Calculated properties

r2SCAN meta-GGA run on 4H-SiC (P63mc), vanadium (V, which isn't a vacancy) on Si's site next to interstitial C, 4H polytype, charge -1, C3v symmetry, local vibrational mode: the only one, an asymmetric C-C-V stretch finished: share of the mode's kinetic energy (on the defect's C) = 0.71, share of the mode's kinetic energy (on a C 1.38 Å from the defect's C) = 0.26, share of the mode's kinetic energy (on a V 1.62 Å from the defect's C) = 0.03, angle of the motion from the c axis (for the defect's C) = 0 degrees
r2SCAN meta-GGA run on diamond cubic Si, (Nᵢ + Nᵢ) complex, charge 0, C2h symmetry, local vibrational mode: the 3rd highest of 8, shared by the defect's N and N finished: share of the mode's kinetic energy (on the other of the defect's two N) = 0.34, share of the mode's kinetic energy (on one of the defect's two N) = 0.34, share of the mode's kinetic energy (on a Si 1.73 Å from the defect's N, the higher in share of 2 such) = 0.15, share of the mode's kinetic energy (on a Si 1.73 Å from the defect's N, the lower in share of 2 such) = 0.15, angle of the motion from a ⟨100⟩ direction (for the other of the defect's two N) = 27 degrees